DFT results

Formula; Space group; Theory; Remark; K/μ; P-wave velocity VP [km/s]; Shear-wave speed cs [km/s]; Average sound velocity [km/s]; Debye characteristic temperature [K]; Minimum lattice thermal conductivity [W m⁻¹ K⁻¹]; experimental value
F11 O1 V4; P1; r²SCAN+U; -; 0.76; 4.87; 3.36; 3.66; 470; 1.2; -
La6P2TeSe3; C2/m; r²SCAN+rVV10; metallic, and in good metals electrons carry most of the heat; 1.83; 4.55; 2.56; 2.85; 276; 0.57; -
YTa6Sn6; P6/mmm; DFT (r2SCAN); metallic, and in good metals electrons carry most of the heat; 1.55; 4.75; 2.80; 3.10; 334; 0.75; -
Ca2MgAl2Si3O12; P-1; DFT (r2SCAN); -; 1.64; 8.43; 4.89; 5.42; 732; 2.1; -
N3 Nb1 Sr2; C2/c; DFT (r2SCAN); -; 1.92; 5.22; 2.90; 3.23; 369; 0.90; -
Mg4Au2In; R-3m; DFT (r2SCAN); metallic, and in good metals electrons carry most of the heat; 2.96; 3.60; 1.74; 1.95; 213; 0.53; -
Au4 Cu1 Y1 Zn2; R3̄m; DFT (r2SCAN); metallic, and in good metals electrons carry most of the heat; 3.95; 3.46; 1.51; 1.70; 194; 0.53; -
La2 Ru1 Sn4; Amm2; DFT (r2SCAN); metallic, and in good metals electrons carry most of the heat; 2.39; 3.78; 1.96; 2.19; 218; 0.48; -
Ge1 Pr2 Rh3; R3̄m; DFT (r2SCAN); metallic, and in good metals electrons carry most of the heat; 3.18; 4.45; 2.09; 2.36; 264; 0.68; -
Ir1 P1 W1; Pnma; DFT (r2SCAN); metallic, and in good metals electrons carry most of the heat; 2.11; 5.28; 2.84; 3.17; 393; 1.1; -
YCl₃·6H₂O; P2/c; r²SCAN+rVV10; -; 2.44; 4.48; 2.31; 2.58; 349; 1.0; -
Br13 Cu4 Rb3 Tm2; Pn3̄; r²SCAN+rVV10; -; 3.05; 2.80; 1.33; 1.50; 145; 0.32; -
Al2 Au1 Pt1; P4mm; DFT (r2SCAN); metallic, and in good metals electrons carry most of the heat; 2.52; 4.39; 2.23; 2.50; 297; 0.78; -
C₁₄H₁₁ErN₂O₁₁; P1̄; r²SCAN+rVV10; -; 2.01; 4.50; 2.46; 2.74; 384; 1.2; -
Ag2Ga2Sn; C2/m; DFT (r2SCAN); metallic, and in good metals electrons carry most of the heat; 4.13; 3.29; 1.41; 1.59; 176; 0.47; -
Ba6 Cu1 Pt2; C2/m; r²SCAN+rVV10; metallic, and in good metals electrons carry most of the heat; 2.16; 2.01; 1.08; 1.20; 101; 0.18; -
Au1 H2 Na1; R3̄m; DFT (r2SCAN); -; 2.48; 2.34; 1.20; 1.34; 164; 0.44; -
Ba2 Sb1 Te5; I4mm; r²SCAN+rVV10; metallic, and in good metals electrons carry most of the heat; 2.28; 3.25; 1.71; 1.91; 170; 0.33; -
Cl12 Fe1 Y7; R3̄; r²SCAN+rVV10; -; 1.86; 3.27; 1.83; 2.04; 202; 0.43; -
Al1 B2 Fe2; P4/mbm; DFT (r2SCAN); metallic, and in good metals electrons carry most of the heat; 1.47; 8.97; 5.36; 5.93; 855; 2.6; -
calcium boride; Pm3̄m; DFT (r2SCAN); -; 1.68; 10.6; 6.12; 6.80; 936; 2.7; Debye temperature 700 K (diffraction, x-ray)
La4 Te5 Y1; I4/mmm; r²SCAN+rVV10; metallic, and in good metals electrons carry most of the heat; 2.62; 3.80; 1.91; 2.14; 199; 0.41; -
Ir1 La1 O1 Sb1; P4/nmm; DFT (r2SCAN); metallic, and in good metals electrons carry most of the heat; 1.91; 4.06; 2.25; 2.51; 275; 0.65; -
hexagonal antiperovskite Ba₃BiN; -; r²SCAN+rVV10; -; 1.74; 2.86; 1.63; 1.82; 168; 0.33; -
Ir2 Mg2 Rh1 Sn1 Y3; Amm2; DFT (r2SCAN); metallic, and in good metals electrons carry most of the heat; 2.85; 4.28; 2.09; 2.35; 254; 0.62; -
Bi1 O14 Ru4 Y3; R3̄m; DFT (r2SCAN); -; 2.19; 6.84; 3.64; 4.07; 528; 1.5; -
tau-Ni₂₁Al₂B₆; -; DFT (r2SCAN); metallic, and in good metals electrons carry most of the heat; 2.46; 6.80; 3.49; 3.91; 548; 1.7; -
Ag4 Ba1 Ca2 La1; R3̄m; DFT (r2SCAN); metallic, and in good metals electrons carry most of the heat; 2.33; 3.04; 1.59; 1.78; 174; 0.37; -
Ca[B(OH)4]2·2H2O; P2/c; r²SCAN+rVV10; -; 1.96; 5.74; 3.16; 3.52; 529; 1.7; -
Ag1 Al4 Ba2 Zn3; P4̄m2; DFT (r2SCAN); metallic, and in good metals electrons carry most of the heat; 1.87; 4.25; 2.38; 2.65; 278; 0.62; -
NaFeP₂O₇-II; -; r²SCAN+U; -; 1.67; 6.67; 3.85; 4.28; 560; 1.5; -
VCrAlC; P-3m1; DFT (r2SCAN); metallic, and in good metals electrons carry most of the heat; 1.24; 8.13; 5.06; 5.58; 734; 2.0; -